A vanadium substitutional on silicon in β-Si₃N₄ (charge -1, 2 unpaired electrons) was studied in r2SCAN meta-GGA, where its minimum principal value of the onsite force-constant tensor Φii of the vanadium atom equals 17.9 eV/Å², its V self-force constant in the principal direction of intermediate stiffness equals 27.6 eV/Å² and its on-site force constant of V along the stiffest direction equals 28.6 eV/Å².

A vanadium substitutional on germanium in zinc-blende GeSi (#216) (ordered model, charge -1, 2 unpaired electrons) was studied in HSE06 hybrid DFT (remark: from a small supercell, whose images affect the defect strongly), where its diagonal element of the isotropic on-site force-constant matrix of V equals 12.2 eV/Å².

Within DFT (PBEsol), a vanadium substitutional on carbon in 4H-SiC (4H polytype, quasi-cubic (k) C site, neutral, 3 unpaired electrons, V relaxed off the site, like an interstitial beside a vacancy) (remark: from a small supercell, whose images affect the defect strongly) is found to have a minimum principal value of the onsite force-constant tensor Φii of the vanadium atom of 14.2 eV/Å², a V self-force constant in the principal direction of intermediate stiffness of 29.4 eV/Å² and an on-site force constant of V along the stiffest direction of 29.6 eV/Å².

Within r2SCAN meta-GGA, a vanadium substitutional in C (#227) (charge -1, 2 unpaired electrons) is found to have a diagonal element of the isotropic on-site force-constant matrix of V of 38.7 eV/Å².